formula  space group  theory  remark  result
GeAsTe3  R-3  r²SCAN+rVV10 with independent particles and r²SCAN+rVV10's gap, where absorption reaches 1 per μm  by direct transitions alone, 0.39 eV above the indirect gap  optical absorption edge taken at α = 1 μm⁻¹ 0.82 eV
triclinic Bi$_4$O$_7$  P$\bar{1}$, No. 2  r²SCAN+rVV10  -  mass per unit volume 9.32 g/cc; ΔE vs. competing phases -9 meV per atom; atomization energy per atom 4.00 eV per atom
triclinic RbMoB$_3$O$_8$  P1, No. 1  DFT (r2SCAN)  -  E$_{form}$ -2.38 eV per atom
Pt2CuSi  P4/mmm  DFT (r2SCAN)  -  V/N 13.7 Å³/atom